Simulation summary

HSE06 gives the (10-10) surface plane of Pd3Ca2Sb [P6_3/mmc, No. 194] (film 4.8 angstroms in thickness) a calculated band-gap energy of 0.00 eV.

r2SCAN predicts that a Fe(Mn)⁰ center (next to 4 Fe and 8 Mn) in Fe2Mn5Cr [I4/mmm, No. 139] (supercell of 32 atoms) (remark: doubtful: the cell may not be fully relaxed) has a mean radial shift ⟨Δr⟩ of the defect's first neighbours (negative if inward) of -0.019 angstrom and a largest displacement of a host atom of 0.047 angstrom.

PBEsol gives the (100) surface plane of Pt2GeBi [Pbcm, No. 57] (film 7.8 angstroms in thickness) a DOS near E_F (about ±0.2 eV) of 0.562 states/eV per atom.

r2SCAN gives the (100) surface plane of ZrNiP2 [P4/nmm, No. 129] (film 3.6 angstroms in thickness) a vacuum work function of 4.49 eV.

HSE06 predicts that the (110) surface plane of Ti6C3O2 [C2/m, No. 12] (film 8.7 angstroms in thickness) has a vacuum work function of 3.06 eV.

PBEsol gives a Mo(Mn) center (next to 12 Ni) in Ni7Co2FeMn2 [P4mm, No. 99] (1 out of 8) a unit-cell parameter a of 3.503 angstrom, a length of lattice vector c of 10.51 angstrom, an average bond length at the dopant site (12 nearest neighbors) of 2.488 angstrom and an atomic volume change ΔΩ/Ω_0 of 0.809 %.

PBEsol predicts that the (101) surface plane of Al5PdCo4 [P4/mmm, No. 123] (film 11.0 angstroms in thickness) has a DOS near E_F (about ±0.2 eV) of 0.615 states/eV per atom, a spin polarisation near the Fermi level of -15.06 % and a largest on-site spin moment of 1.323 μ_B.

r2SCAN gives a Si(In) center (site 7 of 7) in In7P2As4Sb [Cm, No. 8] (1 out of 21) a unit-cell parameter a of 7.464 angstrom, a lattice parameter b of 4.331 angstrom, a length of lattice vector c of 24.71 angstrom, an average bond length at the dopant site (4 nearest neighbors) of 2.430 angstrom and an atomic volume change ΔΩ/Ω_0 of -0.825 %.

r2SCAN predicts that the (100) surface of Fe2B [I4/mcm] (5.0 Å film) (remark: doubtful) has a specific surface energy of 3.28 J m⁻².

PBE0@PBE predicts that the (010) surface of Ga3AlN4 [Cm] (7.9 Å film) has an EA of 3.06 eV.

vdW-DF-C09 predicts that an In(La)⁰ center (next to 3 Ge and 4 In) in InLa2Ge [Amm2, No. 38] (supercell of 28 atoms) has a DOS near E_F (about ±0.4 eV) of 0.827 states/eV per atom.

PBEsol gives ZnZr4Hf [P4/mmm, No. 123] a C33 of 127.0 GPa, a C44 of 49.30 GPa, a Poisson's ratio (Hill) of 0.352, a longitudinal wave speed c_L in a polycrystal of 4.251 km/s, a shear sound speed (polycrystalline) of 2.030 km/s and a θ_D from elastic constants of 247.4 K.

r2SCAN predicts that NbBC [P-6m2, No. 187] has a formation energy from the elements of -0.24 eV/atom.

r2SCAN gives CdCu2GeSe2S2 [Fmm2, No. 42] an orientationally averaged effective hole mass (harmonic average) of 0.453 m_e, a median of the energy distribution of optical transitions of 4.104 eV and an energy relative to the composition-weighted average of Cu2CdGeSe4 and Cu2CdGeS4 in their I-42m forms of 7.016 meV/atom.

PET-MAD-S 1.6 (machine-learned potential) gives Cd substituting for In in ZnIn2 [Fm-3m] (1 in 16) an energy of substitution of -0.07 eV.

PBEsol predicts that Co3MoNb3 [P6mm, No. 183] has a calculated band-gap energy of 0.00 eV.